Simulation summary

1. monoclinic In₂Al₄Sb₃As₃ in Cm: GGA-PBEsol (remark: doubtful) hole effective mass m_h* harmonically averaged over directions 0.333 m_0
2. trigonal SnMgSeTe in P3m1, fixed PbMgSeTe cell: r²SCAN hole effective mass m_h* harmonically averaged over directions 0.449 m_0
3. rhombohedral BiSbSTe₂ in R3m: LDA hole effective mass m_h* harmonically averaged over directions 0.195 m_0, G_VRH 31.13 GPa, Young's modulus (Voigt–Reuss–Hill average) 78.81 GPa, C11 99.37 GPa, C12 30.90 GPa
4. rhombohedral ZnCdGeSiO₆ in R3: GGA-PBEsol (remark: doubtful) hole effective mass m_h* harmonically averaged over directions 2.202 m_0